Simulation summary

compound, system, functional, remark, "ETS(covered) − ETS(clean), both relative to the gas phase [eV]"
the reaction Ti(CH3)2Cp2* → Ti(cyclo[CCHCHCHCH])(CH3)2(Cp)* + H* on Si-terminated C54-TiSi2(111) precovered with 5.5 I per nm², 1.82 nm² cell, r2SCAN+rVV10//rev-vdW-DF2, "the same calculation in rev-vdW-DF2 missed its lab check on clean surfaces' barriers; the surface itself rearranges; the layer rearranges into a higher form than its reference, and a lower one may exist; the clean surface was searched harder than the layer", 0.37
the reaction Rh(C2H4)2(acac)* → Rh(C2H4)(acac)* + C2H4* on Rh(211) precovered with 11.2 H per nm², "1.78 nm² cell, acac: acetylacetonate", optB88-vdW//rev-vdW-DF2, the same calculation in rev-vdW-DF2 missed its lab check on clean surfaces' barriers; DFT didn't follow the whole path; it binds differently on the clean surface, 0.68
reaction Ru(hfac)2(CO)2* → Ru(hfac)(CO)2* + hfac* on Ru(0001) precovered with 15.7 Zn per nm², "1.59 nm² cell, hfac: hexafluoroacetylacetonate", r2SCAN+rVV10//rev-vdW-DF2, the same calculation in rev-vdW-DF2 missed its lab check on clean surfaces' barriers; the clean surface was searched harder than the layer; DFT didn't follow the whole path; it binds differently on the clean surface; the clean surface's value is doubtful, 3.48
the reaction IrF* → Ir* + F* on Ir(111) precovered with 16.5 Si per nm², 1.03 nm² cell, optB88-vdW//rev-vdW-DF2, "the same calculation in rev-vdW-DF2 missed its lab check on clean surfaces' barriers; the layer has a lower arrangement that the search missed; the surface itself rearranges; counts from the reactant's rearranged layer; the top may be too high, as its layer is in a higher form than the reactant's; the layer is metastable", -2.67
the reaction Ta(CH3)3Cl2* → Ta(CH3)3Cl* + Cl* on Al-terminated Al3Ta(110) precovered with 7.2 CH3 per nm², 1.4 nm² cell, RPBE//rev-vdW-DF2, "the layer has a lower arrangement that the search missed; only an estimate, as no saddle converged; it binds differently on the clean surface", 2.34
reaction Sc(Me-amd)3* → Sc(Me-amd)2* + Me-amd* on Al/Sc-terminated Al3Sc(111) precovered with 6.9 H per nm², "2.03 nm² cell, Me-amd: N,N'-dimethylacetamidinate", rev-vdW-DF2, "this method missed its lab check on clean surfaces' barriers; the layer rearranges into a higher form than its reference, and a lower one may exist; the search may have missed a lower arrangement of the layer; it binds differently on the clean surface", 0.77
"SiH2I2* → SiH2I* + I* on NbSi2(10-12), Si-terminated, 7.8 CH3 nm⁻² precoverage", surface cell area 1.53 nm², optB88-vdW//rev-vdW-DF2, "the same calculation in rev-vdW-DF2 missed its lab check on clean surfaces' barriers; the saddle has no imaginary mode on a rigid slab; the surface itself rearranges; the layer rearranges into a higher form than its reference, and a lower one may exist; may include a further rebuilding of the surface; an earlier saddle may be higher; it binds differently on the clean surface", 1.83
reaction SiH4* + Cl* → SiH3* + HCl* on Si-terminated MnP-type RhSi(011) (axes b < a < c) precovered with 8.8 Cl per nm², surface cell area 1.58 nm², RPBE//rev-vdW-DF2, DFT didn't follow the whole path; it binds differently on the clean surface, 1.71
reaction H2* → 2 H* on Si-terminated IrSi(011) (axes b < a < c) precovered with 7.6 Si per nm², surface cell area 1.57 nm², rev-vdW-DF2, this method missed its lab check on clean surfaces' barriers; the clean surface was searched harder than the layer; the clean surface's value is doubtful; it binds differently on the clean surface, -0.13
reaction MoH2Cp2* → MoH2(cyclo[CCHCHCHCH])(Cp)* + H* on Si-terminated tetragonal MoSi2(112) precovered with 19.4 Mo per nm², surface cell area 1.65 nm², rev-vdW-DF2, this method missed its lab check on clean surfaces' barriers; the clean surface's value is doubtful; it binds differently on the clean surface, -3.97
reaction Mo(PhMe)2* + O* → Mo(cyclo[C(CH2)CHCHCHCHCH])(PhMe)* + OH* on Mo(110) precovered with 9.1 O per nm², surface cell area 1.75 nm², RPBE//rev-vdW-DF2, "the barrier may be too high, as the path starts above the reactants' lowest state; it binds differently on the clean surface; the clean surface's cell may differ in width", 1.73
reaction SiH3CH3* → CH3* + SiH3* on Ni/Si-terminated NiSi(111) precovered with 1.9 Me-amd per nm², "1.54 nm² cell, Me-amd: N,N'-dimethylacetamidinate", r2SCAN+rVV10//rev-vdW-DF2, "the same calculation in rev-vdW-DF2 missed its lab check on clean surfaces' barriers; the barrier may be too high, as the path starts above the reactants' lowest state; the layer rearranges into a higher form than its reference, and a lower one may exist; the search may have missed a lower arrangement of the layer; the clean surface was searched harder than the layer; only an estimate, as no saddle converged; the clean surface's cell may differ in width; it binds differently on the clean surface", 0.48